DFT results

HSE run on ZB GaAs, V_{Ga}–As_{Ga}, charge 0, spin 1/2, about C1 symmetry, nucleus: As with 4 As at 2.48 Å, part of the defect, 4.67 Å from the atom with the most spin (remark: probably depends on the cell's size; rough, as it's sensitive to the k-mesh; the isotropic part lacks core polarization; in a test radical the isotropic part was over 25% off the all-electron value) finished: principal ⁷⁵As hyperfine value (smallest in size) = -8.94 MHz, principal ⁷⁵As hyperfine value (middle in size) = -9.55 MHz, principal ⁷⁵As hyperfine value (largest in size) = -10.0 MHz